Calculated properties

| Compound | Space group | System | Functional | Remark | Result |
|---|---|---|---|---|---|
| Cu₄ZnAl | #12 | Cd_Zn defect, site fraction 1/6 | r2SCAN | - | cell parameter a 8.317 Å; unit-cell edge length b 3.487 Å; lattice parameter c 5.405 Å; mean dopant-site bond length (CN = 12) 2.661 Å; volumetric strain based on volume per atom 1.489 % |
| InAl5P3As3 | P3m1 | neutral P-on-As antisite (site 1 of 3), 36-atom cell, from the pure elements | PET-OMat-S (machine-learned potential) | - | formation enthalpy -0.30 eV |
| TaRu | #65 | - | r2SCAN | - | calculated bandgap energy 0.00 eV |
| LuCuAl | P-62m | (10-10) surface, 18.1 Å film | BEEF-vdW | doubtful: it includes the strain energy of another functional's geometry | surface energy per unit area 1.56 J/m2 |
| AuNbS₃ | #11 | - | HSE06+D3 | - | calculated Eg^dir 0.822 eV |
| ordered In₀.₅Ga₀.₅Al₂NP₂ | #8 | - | PBEsol | - | directional harmonic mean hole mass ⟨1/mh*⟩⁻¹ 0.533 mₑ; modulus of rigidity (Hill average) 52.59 GPa; Young's modulus (Voigt–Reuss–Hill average) 134.8 GPa; Γ-point frequency of the computational cell's topmost phonon branch 703.0 cm⁻¹; mixing energy relative to InAl₂NP₂ and GaAl₂NP₂ in the Imm2 structure -0.003 meV per atom; Poisson's ratio from the Hill-averaged bulk and shear moduli 0.281 |
| RbCdBiBr₆ | #149 | - | PET-OMAD-S (machine-learned potential) | - | volume per atom 37.7 A^3/atom |
| SrMg2Zn2 | I4/mmm | (100) surface, 11.0 Å film | HSEsol | - | calculated bandgap energy 0.00 eV |
| Ca₂NH | #166 | (112̄0) face, 10.6 Å thick | r²SCAN+rVV10 | - | ionization energy 3.01 eV |
| PdZn₅ | #65 | (010) face, 5.8 Å thick | N12 | doubtful: it includes the strain energy of another functional's geometry | surface energy per unit area 1.22 J/m2 |
| Ca6SnO8 | Fm-3m | H substituting for O (6-fold site), 1 in 16 | r2SCAN | - | cell parameter a 9.594 Å; mean dopant-site bond length (CN = 6) 2.477 Å; volumetric strain based on volume per atom 1.432 % |
| FeCo₂Ni | #99 | (110) face, 3.5 Å thick | PBEsol+SOC | - | density of states within about 0.2 eV of the Fermi energy 1.409 states/eV per atom; largest atomic spin magnetic moment 2.868 μ_B; maximum absolute local orbital moment 0.098 μ_B |
| ordered Mg₀.₅Hg₀.₅Te | #31 | Ag_Hg defect, site fraction 1/8 | r2SCAN | - | substitutional energy 0.77 eV |
| Sr7Pd2Ag2 | Imm2 | neutral Ag-on-Sr antisite (next to 3 Ag), 33-atom cell | r²SCAN+D3(BJ)-ATM | - | density of states within about 0.4 eV of the Fermi energy 0.549 states/eV per atom |
| Hf₂Al | #140 | (100) face, 16.9 Å thick | PBEsol | - | density of states within about 0.2 eV of the Fermi energy 0.975 states/eV per atom |
| HfTi₅In₆ | #71 | (001) face, 19.0 Å thick | HSE06 | - | calculated bandgap energy 0.00 eV |
| ordered TiAuAl₀.₅In₀.₅ | #38 | - | r2SCAN | - | volume per atom 17.4 A^3/atom |
| ordered InTa₀.₂₅Nb₀.₇₅O₄ | #5 | - | PBEsol | - | mixing energy relative to InTaO₄ and InNbO₄ in the C2 structure -0.299 meV per atom |
| Pb₃CdSn₂Se₆ | #1 | Li_Pb defect (site 1 of 3), site fraction 1/6 | HSE06 | doubtful: it includes the strain energy of another functional's geometry | substitutional energy -0.65 eV |
| In2Al4N5As | P3m1 | Cd substituting for In (site 1 of 2), 1 in 6 | PBEsol | - | substitutional energy 0.38 eV |
| ordered InSbTe₂.₅S₀.₅ | #8 | - | rVV10 | - | density of states within about 0.4 eV of the Fermi energy 0.245 states/eV per atom; Γ-point frequency of the computational cell's topmost phonon branch 209.5 cm⁻¹; mixing energy relative to InSbS₃ and InSbTe₃ in the P3m1 structure 11.55 meV per atom |
| ZnAlAsS | #160 | (112̄0) face, 3.9 Å thick | HSE06 | - | calculated Eg^dir 3.476 eV |
| Mn2IrN | P-6m2 | - | PBEsol+DMFT | - | largest screened d-shell local moment in the paramagnetic phase 0.665 μ_B; largest instantaneous d-shell magnetic moment 2.141 μ_B; effective mass enhancement 1.659 |
| SnSb2Te4 | R-3m | V substituting for Sb, 1 in 8 | r2SCAN | doubtful: it includes the strain energy of another functional's geometry | substitutional energy -0.80 eV |